Calculated properties

Compound; System; Theory; Remark; Result
amorphous SiO2 surface bearing 4.1 OH groups per nm²; "reaction O-H* + O-Mo(NtBu)2(NMe2)* → (O)2Mo(NtBu)2* + HNMe2 (later ligand exchange; following O-H* + Mo(NtBu)2(NMe2)2 → O-Mo(NtBu)2(NMe2)* + HNMe2; the grafted Mo is bonded to one O of the surface), 1.45 nm² simulation cell"; r2SCAN+rVV10; "may be largely strain; one patch of a glass that a learned potential made"; product-state bond length of the newly formed Mo–O bond 1.97 Å
amorphous TiO2 with 4.1 OH per nm²; reaction MoCp2H2 → MoH(C5H5)2* + H* (MoCp2H2 = bis(cyclopentadienyl)dihydridomolybdenum), 1.46 nm² cell; r2SCAN+rVV10; one patch of a glass that a learned potential made; "bond distance of the new Mo-O bond in the final state 2.19 Å; bond distance of the new H-Ti bond in the final state 1.72 Å"